First-principles data

When the rhombohedral Sn2Pb3S2Se3(11-20) surface (space group R3m, #160) (slab thickness = 8.4 Å) is calculated with LDA (remark: doubtful: it includes the strain energy of another functional's geometry), the surface energy is 0.40 J/m².

When the (001) surface of TiNb4C4 (space group I4/m) (4.4 Å film) is calculated with vdW-DF3-opt1, the density of states within about 0.2 eV of the Fermi level is 0.551 states/eV per atom.

We ran SG4 on tetragonal AlGa2AgLa (space group I-4m2, #119) and found that its density of states within about 0.2 eV of the Fermi level is 0.252 states/eV per atom.

We ran DD-RSH-CAM on layered hexagonal MoMgN2 and found that its calculated widest gap near the Fermi level is 1.272 eV and its calculated gap between filled and empty levels is 1.272 eV.

We ran LDA on the tetragonal BiBa2(100) surface (space group I4/mmm, #139) (slab thickness = 10.4 Å) and found that its work function is 0.88 eV.

We ran HSE06 on the monoclinic W3Zr3N4(100) surface (space group C2, #5) (slab thickness = 15.7 Å) and found that its calculated band gap is 0.00 eV.

When the Sn_Te defect in zinc blende HgTe (sublattice concentration 1/16) is calculated with LDA (remark: doubtful: it includes the strain energy of another functional's geometry), the substitution energy is 1.10 eV.

When the (101) surface of Ru2Co3Al5 (space group P4/mmm) (11.3 Å film) is calculated with HSE06 (remark: doubtful: it includes the strain energy of another functional's geometry), the surface energy is 2.90 J/m².